Computed values

adsorbate-free Si(001)-(2x1), band of the As-H stretch of AsH2 bonded to Ge (the higher in wavenumber of 2 such; one mode per cell) at the reacting site after the step AsH3(g) → AsH2* + H* (at neighbouring atoms of two dimers in one row (bare Ge and bare Ge)), simulation cell of 2.4 nm² | rev-vdW-DF2 (remark: the product may have lower forms) | ⟨d⟩ of the stretching bonds 1.539 angstrom
hydroxyl-covered (0001) face of alpha-Al₂O₃ with 15.3 bridged OH groups/nm², band of the O-H stretch of OH bonded to two Al (the lower in wavenumber of 2 such; one mode per cell) at the reacting site before the step O-H* + SiMe3(NMe2) → O-SiMe3* + HNMe2, simulation cell of 1.4 nm² | DFT-PBEsol | ⟨d⟩ of the stretching bonds 0.973 angstrom
α-cristobalite SiO₂(101) slab bearing 4.9 single silanols (≡Si-OH) per square nanometer of surface, band of the O-H stretch of weakly hydrogen-bonded OH bonded to Si (2 modes per cell) at the reacting site before the step O-H* + SiMe3Cl → O-SiMe2Cl* + CH4, simulation cell of 1.6 nm² | DFT-PBEsol | ⟨d⟩ of the stretching bonds 0.985 angstrom
β-Si₃N₄(0001) with 6.0 NH₂/nm² and 6.0 NH/nm², band of the antisymmetric Si-N stretch of NH bonded to two Si (mixed with the bend of NH bonded to two Si; one mode per cell) at the reacting site after the step N-H* + MoF6 → N-MoF5* + HF, simulation cell of 1.5 nm² | r²SCAN+rVV10 (remark: the product may have lower forms) | ⟨d⟩ of the stretching bonds 1.708 angstrom | bond-parallel Cartesian force constant k∥ between the two bonded atoms 20.6 eV/Å²
hydroxylated monoclinic HfO2(-111), with 2.3 terminal OH and 2.3 bridging OH per nm², band of the W-O stretch of O bonded to W (mixed with the bend of OH bonded to two Hf; one mode per cell) at the reacting site after the step O-H* + WF6 → O-WF5* + HF, 1.3 nm² cell | DFT-PBEsol (remark: the product may have lower forms) | ⟨d⟩ of the stretching bonds 1.716 angstrom
hydrogen-terminated Si₀.₅Ge₀.₅(100) (2×1 reconstruction, one hydrogen atom at each end of every dimer), band of the antisymmetric C-H stretch of CH3 bonded to Si (6 modes per cell) at the reacting site after the step Si-H* + SiMe3(NMe2) → Si-SiMe3* + HNMe2, simulation cell of 1.2 nm² | rev-vdW-DF2 (remark: one random arrangement of the alloy; the product may have lower forms) | ⟨d⟩ of the stretching bonds 1.103 angstrom
otherwise H-covered Ge(110), band of the Ge-H stretch of GeH bonded to three Ge (mixed with the Si-H stretch of SiH bonded to Ge; one mode per cell) at the reacting site after the step SiH3* → SiH* + H2(g) (at two bonded surface atoms (Ge-SiH3 and Ge-H)), 1.4 nm² cell | rev-vdW-DF2 (remark: the product may have lower forms) | ⟨d⟩ of the stretching bonds 1.552 angstrom